First-principles data

rutile GeO2 in P4_2/mnm, vanadium at the germanium position, charge 0, spin 1/2, about D2h symmetry, nucleus: Ge with 6 O at 1.87 to 1.92 Å, 2.89 Å from the atom with the most spin, mean of 2 alike / HSE06 / quadrupole coupling eQVzz/h of ⁷³Ge: -19.0 MHz / field-gradient asymmetry η: 0.89 / net spin on the atom (in its Voronoi cell): 0.009 electrons / net s spin on the atom (in its PAW sphere): 0.007 electrons / net p spin on the atom (in its PAW sphere): 0.004 electrons